{"formula": "isolated Ni⁰–Re⁰ atom pair", "case": "lowest electronic state found, relative to the separated-atom limit", "xc": "scalar-relativistic ωB97M-V", "remark": "not checked against measurements; lacks spin-orbit coupling, which matters here", "potential energy of interaction with the atoms 1 Å apart [eV]": 139.8, "potential energy of interaction with the atoms 1.1 Å apart [eV]": 83.85, "potential energy of interaction with the atoms 1.2 Å apart [eV]": 50.53, "potential energy of interaction with the atoms 1.3 Å apart [eV]": 30.57, "potential energy of interaction with the atoms 1.4 Å apart [eV]": 18.55, "potential energy of interaction with the atoms 1.5 Å apart [eV]": 10.95}
{"formula": "isolated P⁰–Bi⁰ atom pair", "case": "lowest electronic state found, relative to the separated-atom limit", "xc": "scalar-relativistic ωB97M-V", "remark": "not checked against measurements; lacks spin-orbit coupling, which matters here", "potential energy of interaction with the atoms 1.6 Å apart [eV]": 10.24, "potential energy of interaction with the atoms 1.8 Å apart [eV]": 1.537, "potential energy of interaction with the atoms 2 Å apart [eV]": -2.040, "potential energy of interaction with the atoms 2.2 Å apart [eV]": -3.018}
{"formula": "an isolated pair of neutral O and La atoms", "case": "lowest electronic state found, relative to the separate atoms", "xc": "scalar-relativistic PBE0", "remark": "not checked against measurements", "potential energy of interaction with the atoms 1.2 Å apart [eV]": 13.21, "potential energy of interaction with the atoms 1.3 Å apart [eV]": 3.526, "potential energy of interaction with the atoms 1.4 Å apart [eV]": -2.115, "potential energy of interaction with the atoms 1.5 Å apart [eV]": -5.359}
{"formula": "an isolated pair of neutral Zn and Hg atoms", "case": "lowest electronic state found, relative to the separate atoms", "xc": "scalar-relativistic r2SCAN", "remark": "not checked against measurements", "potential energy of interaction with the atoms 1.4 Å apart [eV]": 34.47, "potential energy of interaction with the atoms 1.5 Å apart [eV]": 22.41, "potential energy of interaction with the atoms 1.6 Å apart [eV]": 14.59, "potential energy of interaction with the atoms 1.8 Å apart [eV]": 6.167, "potential energy of interaction with the atoms 2 Å apart [eV]": 2.556, "potential energy of interaction with the atoms 2.2 Å apart [eV]": 1.004}
{"formula": "isolated S⁰–Hf⁰ atom pair", "case": "lowest electronic state found, relative to the separated-atom limit", "xc": "scalar-relativistic Hartree-Fock", "remark": "not checked against measurements; lacks spin-orbit coupling, which matters here", "potential energy of interaction with the atoms 0.9 Å apart [eV]": 202.1, "potential energy of interaction with the atoms 1 Å apart [eV]": 128.2, "potential energy of interaction with the atoms 1.1 Å apart [eV]": 82.57, "potential energy of interaction with the atoms 1.2 Å apart [eV]": 54.07, "potential energy of interaction with the atoms 1.3 Å apart [eV]": 35.86, "potential energy of interaction with the atoms 1.4 Å apart [eV]": 22.88}
{"formula": "isolated K⁰–Cd⁰ atom pair", "case": "lowest electronic state found, relative to the separated-atom limit", "xc": "scalar-relativistic Hartree-Fock", "remark": "not checked against measurements", "potential energy of interaction with the atoms 2 Å apart [eV]": 5.901, "potential energy of interaction with the atoms 2.2 Å apart [eV]": 3.664, "potential energy of interaction with the atoms 2.4 Å apart [eV]": 2.312, "potential energy of interaction with the atoms 2.6 Å apart [eV]": 1.465, "potential energy of interaction with the atoms 2.8 Å apart [eV]": 0.924, "potential energy of interaction with the atoms 3 Å apart [eV]": 0.578}
{"formula": "isolated Ga⁰–Nb⁰ atom pair", "case": "lowest electronic state found, relative to the separated-atom limit", "xc": "scalar-relativistic Hartree-Fock", "remark": "not checked against measurements", "potential energy of interaction with the atoms 1.3 Å apart [eV]": 42.95, "potential energy of interaction with the atoms 1.4 Å apart [eV]": 29.32, "potential energy of interaction with the atoms 1.5 Å apart [eV]": 20.23, "potential energy of interaction with the atoms 1.6 Å apart [eV]": 13.87, "potential energy of interaction with the atoms 1.8 Å apart [eV]": 6.085, "potential energy of interaction with the atoms 2 Å apart [eV]": 2.255}
{"formula": "an isolated pair of neutral Kr and Hg atoms", "case": "lowest electronic state found, relative to the separate atoms", "xc": "scalar-relativistic MP2", "remark": "not checked against measurements", "potential energy of interaction with the atoms 1.8 Å apart [eV]": 11.62, "potential energy of interaction with the atoms 2 Å apart [eV]": 6.045, "potential energy of interaction with the atoms 2.2 Å apart [eV]": 3.226, "potential energy of interaction with the atoms 2.4 Å apart [eV]": 1.726, "potential energy of interaction with the atoms 2.6 Å apart [eV]": 0.905, "potential energy of interaction with the atoms 2.8 Å apart [eV]": 0.452}
{"formula": "isolated Cu⁰–Kr⁰ atom pair", "case": "lowest electronic state found, relative to the separated-atom limit", "xc": "scalar-relativistic r2SCAN", "remark": "not checked against measurements", "potential energy of interaction with the atoms 0.25 Å apart [eV]": 10610.5, "potential energy of interaction with the atoms 0.3 Å apart [eV]": 6968.1, "potential energy of interaction with the atoms 0.35 Å apart [eV]": 4607.8, "potential energy of interaction with the atoms 0.4 Å apart [eV]": 3187.2, "potential energy of interaction with the atoms 0.45 Å apart [eV]": 2291.1, "potential energy of interaction with the atoms 0.5 Å apart [eV]": 1671.6}
{"formula": "an isolated pair of neutral Sn and Te atoms", "case": "lowest electronic state found, relative to the separate atoms", "xc": "scalar-relativistic PBE0", "remark": "not checked against measurements", "potential energy of interaction with the atoms 0.35 Å apart [eV]": 9501.9, "potential energy of interaction with the atoms 0.4 Å apart [eV]": 6640.4, "potential energy of interaction with the atoms 0.45 Å apart [eV]": 4824.3, "potential energy of interaction with the atoms 0.5 Å apart [eV]": 3579.4, "potential energy of interaction with the atoms 0.6 Å apart [eV]": 2028.4, "potential energy of interaction with the atoms 0.7 Å apart [eV]": 1188.3}
{"formula": "an isolated pair of neutral Sb and Tl atoms", "case": "lowest electronic state found, relative to the separate atoms", "xc": "scalar-relativistic PBE0", "remark": "not checked against measurements", "potential energy of interaction with the atoms 0.4 Å apart [eV]": 8887.6, "potential energy of interaction with the atoms 0.45 Å apart [eV]": 6229.8, "potential energy of interaction with the atoms 0.5 Å apart [eV]": 4524.2, "potential energy of interaction with the atoms 0.6 Å apart [eV]": 2550.7, "potential energy of interaction with the atoms 0.7 Å apart [eV]": 1482.2, "potential energy of interaction with the atoms 0.8 Å apart [eV]": 892.8}
{"formula": "an isolated pair of neutral Nb and Tc atoms", "case": "lowest electronic state found, relative to the separate atoms", "xc": "scalar-relativistic LDA", "remark": "not checked against measurements", "potential energy of interaction with the atoms 1.3 Å apart [eV]": 28.34, "potential energy of interaction with the atoms 1.4 Å apart [eV]": 12.05, "potential energy of interaction with the atoms 1.5 Å apart [eV]": 2.284, "potential energy of interaction with the atoms 1.6 Å apart [eV]": -3.345, "potential energy of interaction with the atoms 1.8 Å apart [eV]": -7.759, "potential energy of interaction with the atoms 2 Å apart [eV]": -7.984}
{"formula": "isolated F⁰–Rh⁰ atom pair", "case": "lowest electronic state found, relative to the separated-atom limit", "xc": "scalar-relativistic ωB97M-V", "remark": "not checked against measurements", "potential energy of interaction with the atoms 0.2 Å apart [eV]": 7653.8, "potential energy of interaction with the atoms 0.25 Å apart [eV]": 4743.1, "potential energy of interaction with the atoms 0.3 Å apart [eV]": 3085.2, "potential energy of interaction with the atoms 0.35 Å apart [eV]": 2105.6, "potential energy of interaction with the atoms 0.4 Å apart [eV]": 1498.5, "potential energy of interaction with the atoms 0.45 Å apart [eV]": 1095.9}
{"formula": "an isolated pair of neutral Ca and Br atoms", "case": "lowest electronic state found, relative to the separate atoms", "xc": "scalar-relativistic LDA", "remark": "not checked against measurements", "potential energy of interaction with the atoms 1.2 Å apart [eV]": 55.55, "potential energy of interaction with the atoms 1.3 Å apart [eV]": 37.76, "potential energy of interaction with the atoms 1.4 Å apart [eV]": 25.53, "potential energy of interaction with the atoms 1.5 Å apart [eV]": 16.50, "potential energy of interaction with the atoms 1.6 Å apart [eV]": 10.03, "potential energy of interaction with the atoms 1.8 Å apart [eV]": 2.072}
{"formula": "isolated S⁰–Mo⁰ atom pair", "case": "lowest electronic state found, relative to the separated-atom limit", "xc": "scalar-relativistic MP2", "remark": "not checked against measurements", "potential energy of interaction with the atoms 0.6 Å apart [eV]": 717.6, "potential energy of interaction with the atoms 0.7 Å apart [eV]": 442.2, "potential energy of interaction with the atoms 0.8 Å apart [eV]": 280.2, "potential energy of interaction with the atoms 0.9 Å apart [eV]": 176.7, "potential energy of interaction with the atoms 1 Å apart [eV]": 109.3, "potential energy of interaction with the atoms 1.1 Å apart [eV]": 67.77}
{"formula": "an isolated pair of neutral Si and Ge atoms", "case": "lowest electronic state found, relative to the separate atoms", "xc": "scalar-relativistic Hartree-Fock", "remark": "not checked against measurements", "potential energy of interaction with the atoms 0.5 Å apart [eV]": 893.3, "potential energy of interaction with the atoms 0.6 Å apart [eV]": 515.4, "potential energy of interaction with the atoms 0.7 Å apart [eV]": 293.1, "potential energy of interaction with the atoms 0.8 Å apart [eV]": 173.1, "potential energy of interaction with the atoms 0.9 Å apart [eV]": 107.6, "potential energy of interaction with the atoms 1 Å apart [eV]": 69.90}
{"formula": "isolated Ni⁰–As⁰ atom pair", "case": "lowest electronic state found, relative to the separated-atom limit", "xc": "scalar-relativistic Hartree-Fock", "remark": "not checked against measurements", "potential energy of interaction with the atoms 1.2 Å apart [eV]": 39.86, "potential energy of interaction with the atoms 1.3 Å apart [eV]": 26.15, "potential energy of interaction with the atoms 1.4 Å apart [eV]": 17.63, "potential energy of interaction with the atoms 1.5 Å apart [eV]": 11.68, "potential energy of interaction with the atoms 1.6 Å apart [eV]": 7.820, "potential energy of interaction with the atoms 1.8 Å apart [eV]": 3.661}
{"formula": "an isolated pair of neutral Fe and Se atoms", "case": "lowest electronic state found, relative to the separate atoms", "xc": "scalar-relativistic CCSD(T)", "remark": "not checked against measurements", "potential energy of interaction with the atoms 0.9 Å apart [eV]": 170.2, "potential energy of interaction with the atoms 1.1 Å apart [eV]": 63.64, "potential energy of interaction with the atoms 1.2 Å apart [eV]": 39.21, "potential energy of interaction with the atoms 1.3 Å apart [eV]": 24.03, "potential energy of interaction with the atoms 1.4 Å apart [eV]": 14.28, "potential energy of interaction with the atoms 1.5 Å apart [eV]": 7.645}
{"formula": "isolated Ru⁰–Cs⁰ atom pair", "case": "lowest electronic state found, relative to the separated-atom limit", "xc": "scalar-relativistic ωB97M-V", "remark": "not checked against measurements", "potential energy of interaction with the atoms 0.35 Å apart [eV]": 8994.0, "potential energy of interaction with the atoms 0.4 Å apart [eV]": 6216.6, "potential energy of interaction with the atoms 0.45 Å apart [eV]": 4493.7, "potential energy of interaction with the atoms 0.5 Å apart [eV]": 3336.4, "potential energy of interaction with the atoms 0.6 Å apart [eV]": 1898.4, "potential energy of interaction with the atoms 0.7 Å apart [eV]": 1099.3}
{"formula": "isolated Fe⁰–Ba⁰ atom pair", "case": "lowest electronic state found, relative to the separated-atom limit", "xc": "scalar-relativistic PBE0", "remark": "not checked against measurements", "potential energy of interaction with the atoms 0.7 Å apart [eV]": 668.4, "potential energy of interaction with the atoms 0.8 Å apart [eV]": 402.7, "potential energy of interaction with the atoms 0.9 Å apart [eV]": 241.1, "potential energy of interaction with the atoms 1 Å apart [eV]": 145.6, "potential energy of interaction with the atoms 1.1 Å apart [eV]": 89.48, "potential energy of interaction with the atoms 1.2 Å apart [eV]": 55.57}
{"formula": "an isolated pair of neutral Mg and Fe atoms", "case": "lowest electronic state found, relative to the separate atoms", "xc": "scalar-relativistic r2SCAN", "remark": "not checked against measurements", "potential energy of interaction with the atoms 1.6 Å apart [eV]": 4.696, "potential energy of interaction with the atoms 1.8 Å apart [eV]": 1.820, "potential energy of interaction with the atoms 2 Å apart [eV]": 0.345, "potential energy of interaction with the atoms 2.2 Å apart [eV]": -0.345, "potential energy of interaction with the atoms 2.4 Å apart [eV]": -0.589}
{"formula": "isolated Ru⁰–Lu⁰ atom pair", "case": "lowest electronic state found, relative to the separated-atom limit", "xc": "scalar-relativistic MP2", "remark": "not checked against measurements; less sure, as one determinant describes the pair poorly; far from CCSD(T), as second order isn't enough", "potential energy of interaction with the atoms 1.5 Å apart [eV]": 9.659, "potential energy of interaction with the atoms 1.6 Å apart [eV]": 2.945, "potential energy of interaction with the atoms 1.8 Å apart [eV]": -2.700}
{"formula": "isolated Ag⁰–Sn⁰ atom pair", "case": "lowest electronic state found, relative to the separated-atom limit", "xc": "scalar-relativistic LDA", "remark": "not checked against measurements", "potential energy of interaction with the atoms 2.4 Å apart [eV]": -2.416}
{"formula": "isolated Ne⁰–Os⁰ atom pair", "case": "lowest electronic state found, relative to the separated-atom limit", "xc": "scalar-relativistic CCSD(T)", "remark": "not checked against measurements; lacks spin-orbit coupling, which matters here", "potential energy of interaction with the atoms 2.6 Å apart [eV]": 0.261, "potential energy of interaction with the atoms 2.8 Å apart [eV]": 0.141, "potential energy of interaction with the atoms 3 Å apart [eV]": 0.070}
{"formula": "an isolated pair of neutral Na and Ar atoms", "case": "lowest electronic state found, relative to the separate atoms", "xc": "scalar-relativistic r2SCAN", "remark": "not checked against measurements", "potential energy of interaction with the atoms 2.6 Å apart [eV]": 0.230, "potential energy of interaction with the atoms 2.8 Å apart [eV]": 0.144, "potential energy of interaction with the atoms 3 Å apart [eV]": 0.095, "potential energy of interaction with the atoms 3.25 Å apart [eV]": 0.058}
{"formula": "isolated He⁰–Au⁰ atom pair", "case": "lowest electronic state found, relative to the separated-atom limit", "xc": "scalar-relativistic Hartree-Fock", "remark": "not checked against measurements", "potential energy of interaction with the atoms 0.8 Å apart [eV]": 52.95, "potential energy of interaction with the atoms 0.9 Å apart [eV]": 32.84, "potential energy of interaction with the atoms 1 Å apart [eV]": 20.62, "potential energy of interaction with the atoms 1.1 Å apart [eV]": 13.10, "potential energy of interaction with the atoms 1.2 Å apart [eV]": 8.469, "potential energy of interaction with the atoms 1.3 Å apart [eV]": 5.615}
{"formula": "isolated Al⁰–Mo⁰ atom pair", "case": "lowest electronic state found, relative to the separated-atom limit", "xc": "scalar-relativistic CCSD(T)", "remark": "not checked against measurements", "potential energy of interaction with the atoms 0.6 Å apart [eV]": 599.3, "potential energy of interaction with the atoms 0.7 Å apart [eV]": 365.7, "potential energy of interaction with the atoms 0.8 Å apart [eV]": 236.5, "potential energy of interaction with the atoms 1 Å apart [eV]": 102.9, "potential energy of interaction with the atoms 1.1 Å apart [eV]": 66.69, "potential energy of interaction with the atoms 1.2 Å apart [eV]": 43.36}
{"formula": "an isolated pair of neutral He and La atoms", "case": "lowest electronic state found, relative to the separate atoms", "xc": "scalar-relativistic ωB97M-V", "remark": "not checked against measurements", "potential energy of interaction with the atoms 0.8 Å apart [eV]": 65.60, "potential energy of interaction with the atoms 0.9 Å apart [eV]": 43.08, "potential energy of interaction with the atoms 1 Å apart [eV]": 29.23, "potential energy of interaction with the atoms 1.1 Å apart [eV]": 20.31, "potential energy of interaction with the atoms 1.2 Å apart [eV]": 14.30, "potential energy of interaction with the atoms 1.3 Å apart [eV]": 10.08}
{"formula": "isolated O⁰–Ar⁰ atom pair", "case": "lowest electronic state found, relative to the separated-atom limit", "xc": "scalar-relativistic MP2", "remark": "not checked against measurements", "potential energy of interaction with the atoms 0.1 Å apart [eV]": 10678.7, "potential energy of interaction with the atoms 0.125 Å apart [eV]": 7503.1, "potential energy of interaction with the atoms 0.15 Å apart [eV]": 5545.4, "potential energy of interaction with the atoms 0.2 Å apart [eV]": 3295.0, "potential energy of interaction with the atoms 0.25 Å apart [eV]": 2081.8, "potential energy of interaction with the atoms 0.3 Å apart [eV]": 1379.9}
{"formula": "isolated S⁰–Ni⁰ atom pair", "case": "lowest electronic state found, relative to the separated-atom limit", "xc": "scalar-relativistic PBE0", "remark": "not checked against measurements", "potential energy of interaction with the atoms 0.2 Å apart [eV]": 8527.5, "potential energy of interaction with the atoms 0.25 Å apart [eV]": 5337.0, "potential energy of interaction with the atoms 0.3 Å apart [eV]": 3485.6, "potential energy of interaction with the atoms 0.35 Å apart [eV]": 2343.7, "potential energy of interaction with the atoms 0.4 Å apart [eV]": 1621.0, "potential energy of interaction with the atoms 0.45 Å apart [eV]": 1159.4}
{"formula": "isolated Be⁰–Ca⁰ atom pair", "case": "lowest electronic state found, relative to the separated-atom limit", "xc": "scalar-relativistic LDA", "remark": "not checked against measurements", "potential energy of interaction with the atoms 0.7 Å apart [eV]": 98.50, "potential energy of interaction with the atoms 0.8 Å apart [eV]": 63.68, "potential energy of interaction with the atoms 0.9 Å apart [eV]": 40.83, "potential energy of interaction with the atoms 1 Å apart [eV]": 26.36, "potential energy of interaction with the atoms 1.1 Å apart [eV]": 17.42, "potential energy of interaction with the atoms 1.2 Å apart [eV]": 11.94}
{"formula": "isolated Na⁰–Cd⁰ atom pair", "case": "lowest electronic state found, relative to the separated-atom limit", "xc": "scalar-relativistic LDA", "remark": "not checked against measurements", "potential energy of interaction with the atoms 3 Å apart [eV]": -0.251}